Calculated properties

Nb3Al (space group Pm-3n)
functional: PBEsol + non-self-consistent spin-orbit coupling on rescaled r2SCAN geometries
bulk DOS at the Fermi level: 1.67 states/(eV atom)